Calculated properties

crystal & system & method & remark & result \\
\hline
reaction of NH2OH with SiH(OH)(GeH3)2 in water to give SiH(OH)(GeH3)(ONH2) and GeH4 & 1 mol dm⁻³ in pure water, undissociated forms, no explicit solvent & PBE0-D3(BJ)/SMD//B3LYP-D4 & checked against only a few measurements & reaction free energy at 25 °C -66.9 kJ mol⁻¹ \\
aqueous reaction HOCl + H16Si10 (SMILES [SiH2]1[SiH]2[SiH2][SiH]3[SiH2][SiH]1[SiH2][SiH]([SiH2]2)[SiH2]3) → HCl + H16OSi10 (SMILES O[SiH]1[SiH]2[SiH2][SiH]3[SiH2][SiH]([SiH2]2)[SiH2][SiH]1[SiH2]3) & 1 mol dm⁻³ in pure water, undissociated forms, no explicit solvent & DLPNO-CCSD(T)/CBS//B3LYP-D4 plus ωB97M-V/SMD solvation & checked against only a few measurements & reaction free energy at 25 °C -320.9 kJ mol⁻¹ \\
aqueous reaction CH3C(O)OOH + H12OSi6 (SMILES O[SiH]1[SiH2][SiH2][SiH2][SiH2][SiH2]1) → CH3COOH + H12O2Si6 (SMILES O[SiH]1O[SiH2][SiH2][SiH2][SiH2][SiH2]1) & 1 mol dm⁻³ in pure water, undissociated forms, no explicit solvent & ωB97M-V/C-PCM//B3LYP-D4 & checked against only a few measurements & reaction free energy at 25 °C -516.9 kJ mol⁻¹ \\
reaction of SiH2F(SiH3) with S(O)2(OH)(OOH) in water to give SiH2F(OSiH3) and H2SO4 & 1 mol dm⁻³ in pure water, undissociated forms, no explicit solvent & DLPNO-CCSD(T)/CBS//B3LYP-D4 plus ωB97M-V/SMD solvation & checked against only a few measurements & reaction free energy at 25 °C -566.1 kJ mol⁻¹ \\
reaction of Si(OH)3(Si(SiH3)3) with HF in water to yield SiF(OH)3 and SiH(SiH3)3 & 1 mol dm⁻³ in pure water, undissociated forms, no explicit solvent & PBE0-D3(BJ)/SMD//B3LYP-D4 & checked against only a few measurements; the continuum hydrates HF too weakly & reaction free energy at 25 °C -126.3 kJ mol⁻¹ \\
the aqueous reaction SiF(SiH3)3 + HOCl → HCl + SiF(SiH3)2(OSiH3) & undissociated molecules at 1 mol/L in pure water, no explicit solvent & ωB97M-V/SMD//B3LYP-D4 & checked against only a few measurements & reaction free energy at 25 °C -433.0 kJ mol⁻¹; electronic reaction energy -438.5 kJ mol⁻¹ \\
H2O(aq) + In(OH)2(NHInCl2(H2O))(H2O)(aq) → In(OH)2(NH2)(H2O)(aq) + InCl2(OH)(H2O)(aq) & 1 mol dm⁻³ in pure water, undissociated forms, no explicit solvent & DLPNO-CCSD(T)/CBS//B3LYP-D4 plus ωB97M-V/SMD solvation & checked against only a few measurements & reaction free energy at 25 °C 9.5 kJ mol⁻¹ \\
the aqueous reaction NH2OH + GeH(GeH3)3 → GeH(GeH3)2(ONH2) + GeH4 & undissociated molecules at 1 mol/L in pure water, no explicit solvent & ωB97M-V/SMD//B3LYP-D4 & checked against only a few measurements & reaction free energy at 25 °C 17.8 kJ mol⁻¹; electronic reaction energy 29.8 kJ mol⁻¹ \\
reaction of Br2 with AlCl2(AsH2)(H2O) in water to give AsH2Br and AlBrCl2(H2O) & 1 mol dm⁻³ in pure water, undissociated forms, no explicit solvent & r²SCAN-D4/SMD//B3LYP-D4 & checked against only a few measurements & reaction free energy at 25 °C -249.0 kJ mol⁻¹ \\
reaction of NH2OH with Ge(OH)(SiH3)3 in water to give Ge(OH)(ONH2)(SiH3)2 and SiH4 & 1 mol dm⁻³ in pure water, undissociated forms, no explicit solvent & r²SCAN-D4/SMD//B3LYP-D4 & checked against only a few measurements & reaction free energy at 25 °C -17.0 kJ mol⁻¹ \\
H2O2(aq) + Ga(OH)2(NHGaF2(H2O))(H2O)(aq) → GaF2(OOH)(H2O)(aq) + Ga(OH)2(NH2)(H2O)(aq) & 1 mol dm⁻³ in pure water, undissociated forms, no explicit solvent & ωB97M-V/C-PCM//B3LYP-D4 & checked against only a few measurements & reaction free energy at 25 °C 19.4 kJ mol⁻¹ \\
the aqueous reaction H3PO4 + Se(GeH3)(GeH2OH) → P(O)(OH)2(OGeH2OH) + SeH(GeH3) & undissociated molecules at 1 mol/L in pure water, no explicit solvent & ωB97M-V/SMD//B3LYP-D4 & checked against only a few measurements & reaction free energy at 25 °C 8.6 kJ mol⁻¹; electronic reaction energy 9.5 kJ mol⁻¹ \\
reaction of HF with SiF3(CF3) in water to give CHF3 and SiF4 & 1 mol dm⁻³ in pure water, undissociated forms, no explicit solvent & r²SCAN-D4/SMD//B3LYP-D4 & checked against only a few measurements; the continuum hydrates HF too weakly & reaction free energy at 25 °C -184.0 kJ mol⁻¹ \\
reaction of SiF2(OH)(CH3) with S(O)2(OH)(OOH) in water to give SiF2(OH)(OCH3) and H2SO4 & 1 mol dm⁻³ in pure water, undissociated forms, no explicit solvent & r²SCAN-D4/SMD//B3LYP-D4 & checked against only a few measurements & reaction free energy at 25 °C -326.8 kJ mol⁻¹ \\
reaction of CH3C(O)OOH with GeF(OH)(GeH3)2 in water to give CH3COOH and GeF(OH)(GeH3)(OGeH3) & 1 mol dm⁻³ in pure water, undissociated forms, no explicit solvent & ωB97M-V/C-PCM//B3LYP-D4 & checked against only a few measurements & reaction free energy at 25 °C -372.9 kJ mol⁻¹ \\
reaction of H2O with Zr(OH)(OSiH3)3 in water to give SiH3(OH) and Zr(OH)2(OSiH3)2 & 1 mol dm⁻³ in pure water, undissociated forms, no explicit solvent & r²SCAN-D4/SMD//B3LYP-D4 & checked against only a few measurements & reaction free energy at 25 °C 18.4 kJ mol⁻¹ \\